DFT results

At the HSE06 hybrid DFT level, the (100) surface of iridium tetrafluoride (IrF4) in No. 43 (11.7 Å thick film) shows an ionization energy of 7.61 eV.

At the GAM level, a two-dimensional (2D) nanosheet of AlBiSe in No. 11 (number of layers: 2) shows an ionization energy of 4.15 eV.

At the PBEsol+D3(BJ) level, KHSe3(100) in No. 2 (6.3 Å thick film) shows an ionization energy of 4.42 eV.

At the TM level, ordered Cd0.2Hg0.8Se0.2Te0.8(010) in No. 44 (4.6 Å thick film) shows an ionization energy of 5.13 eV.

At the DFT-LDA level, rutile magnesium fluoride(001) in No. 136 (13.8 Å thick film) shows an ionization energy of 7.74 eV.

According to HSE06 hybrid DFT, LaCrF6(001) in No. 225 (8.4 Å thick film) has an ionization energy of 8.40 eV.

At the HSE06 hybrid DFT level, a thin film exposing the (001) face of CeTeCl (t ≈ 8 Å, outermost Te atoms replaced with O) shows an ionization energy of 4.93 eV.

At the r2SCAN meta-GGA level, ordered PbSe0.5Te0.5(110) in No. 10 (3.8 Å thick film) shows an ionization energy of 4.30 eV.

According to GAM, ordered InAs0.2Sb0.8(100) in No. 82 (15.2 Å thick film) has an ionization energy of 4.22 eV.

According to HISS+SOC, the (100) surface of Pb4SnS5 in C2/m (12.0 Å film) has an ionization energy of 5.23 eV.

According to r²SCAN+D3(BJ), a sheet of ZnPS3 in P-1 (2 layers) has an ionization energy of 6.59 eV.

According to HSEsol, Mg2Nb2O7(110) in No. 12 (15.5 Å thick film) has an ionization energy of 8.37 eV.

According to r²SCAN+D3(BJ), a two-dimensional (2D) nanosheet of ordered W0.4Mo0.6SSe in No. 8 (1 ML) (remark: doubtful) has an ionization energy of 5.80 eV.

At the HISS level, ordered In0.8Ga0.2As0.4Sb0.6(010) in No. 44 (8.9 Å thick film) shows an ionization energy of 5.11 eV.

According to MS0, AgTlS(010) in No. 62 (6.5 Å thick film) has an ionization energy of 4.95 eV.

At the r2SCAN meta-GGA level, the (110) surface of Ca2Hf3O8 in C2/m (10.9 Å film) shows an ionization energy of 6.19 eV.